First-principles data

When Cu on Zn's site next to Ga on Zn's site in wurtzite ZnO (P63mc) (in its lowest form at each charge) is calculated with DD-r²SCAN (remark: not checked against measurements), the transition level ε(1+/0) measured from the VBM is 2.97 eV, the rate of change with pressure of ET − EV for the (+1/0) level is 1 meV/GPa and the d(EC − ET)/dp, +1/0 level is 15 meV/GPa.
When the etch step (*O)3SiCl + H2O(g) → (*O)2SiCl(OH) + *OH (H2O breaking the Si-O back bond) on Cl/α-cristobalite SiO₂(101) at a coverage of 4.9 nm⁻² (periodic slab with a lateral area of 1.63 nm²) is calculated with rev-vdW-DF2//r²SCAN+rVV10 (remark: r2SCAN+rVV10 missed its lab check on barriers), the Ea (from the adsorbed state) is 1.25 eV, the transition-state energy relative to the separated reactants is 1.04 eV, the reverse barrier height is 1.11 eV and the ΔE‡_overall (maximum of Ej − Ei with state j after state i) is 1.25 eV.
We ran r²SCAN-D4//ωB97X-D3(BJ) on the pre-reactive complex in the gas-phase reaction of MoF₅ with (CH₃)₃CNH₂ forming Mo((CH₃)₃CNH)F₄ and HF (doublet spin state) (remark: not checked against measurements) and found that its enthalpy at 298 K with respect to the infinitely separated reactants is -150.3 kJ mol⁻¹.
When a Zn atom (bonded to 4 O at 1.89 to 1.99 Å) in amorphous Ga-Zn oxide (Ga:Zn = 1:1) (defect-free, quenched sample 3) is calculated with r²SCAN with semicore states (remark: such values missed their lab check; a learned potential made the glass), the ⁶⁷Zn NQCC (C_Q) is -10.8 MHz.
When the aqueous-phase reaction Si(OH)₃-Si(GeH₃)₃ + HF₂⁻ (Si–Si cleavage, SiGe cluster model) (associative pathway, 3 additional explicit waters, etchant concentration 1 mol/L) is calculated with ωB97M-V/SMD//B3LYP-D4 (remark: this method missed its lab check), the Gibbs free energy of association of the separated reactants into the reactant complex at 25 °C is 9.5 kJ mol⁻¹, the Gibbs free energy change at 25 °C from the separated reactants to transition state 1 (Si-F bond-forming step) is 48.9 kJ mol⁻¹, the ΔG(INT1, adduct) at 25 °C relative to separated reactants is 20.5 kJ mol⁻¹, the Gibbs energy of the 2nd intermediate with respect to the infinitely separated reactants at 25 °C (bond ruptured, new group attached to the centre) is 4.4 kJ mol⁻¹, the G_rel of the 3rd TS (2 H transfers, T = 25 °C, separated reactants as reference) is 28.6 kJ mol⁻¹ and the Gibbs free energy of the product complex relative to the separated reactants at 25 °C is -94.1 kJ mol⁻¹.
We ran ωB97X-D3(BJ) on gaseous Ti(OMe)3(OSiMe3)⁻ (doublet, anion of: trimethoxo(trimethylsiloxo)titanium) and found that its zero-point energy correction is 6.483 eV.
We ran r2SCAN on an O vacancy with added H near the interface of orthorhombic Hf₀.₅Zr₀.₅O₂(100) on amorphous SiO₂ (1.9 Å deep in a-SiO₂, measured from interface 1) (remark: one site in one model; the defect moves or rebonds away from this site; a nearby site is lower; a lower state of another sort isn't counted; the passivant doesn't stay bonded at the defect; not checked against measurements) and found that its binding energy (positive if bound) relative to a free H atom (Fermi level at the VBM of orthorhombic Hf0.5Zr0.5O2) is 4.48 eV.
We ran HISS on an O vacancy with added N near the interface of amorphous HfO2 on amorphous In3GaZn2O8 (0.5 Å into the amorphous In3GaZn2O8 from interface 1) (remark: one site in one model; the passivant doesn't stay bonded at the defect; includes a wider rearrangement of the stack; the same calculation in HSE06 missed its lab check) and found that its ε(+5/0) − E_VBM, a-In₃GaZn₂O₈ is 2.01 eV.